Simulation summary

formula; system; functional; remark; ⁶⁹Ga isotropic hyperfine coupling [MHz]; b(⁶⁹Ga) (axial hf term, A∥ = a + 2b) [MHz]
wurtzite gallium(III) nitride; Mn-Zn pair (Mn_{Ga}–Zn_{Ga}), charge 0, spin 3/2, about Cs symmetry, nucleus: Ga with 4 N at 1.93 to 1.97 Å, 3.17 Å from the atom with the most spin, mean of 2 alike; DD-PBE0 on HSE06 geometries; the isotropic part lacks core polarization; 31.1; 1.94
zincblende gallium(III) arsenide; Pt substituting for Ga, charge -2, spin 1/2, about Cs symmetry, nucleus: Ga with 4 As at 2.42 to 2.47 Å, 3.89 Å from the atom with the most spin; r2SCAN on HSE06 geometries; "the isotropic part lacks core polarization; in a test radical the isotropic part was over 25% off the all-electron value"; 117; 4.65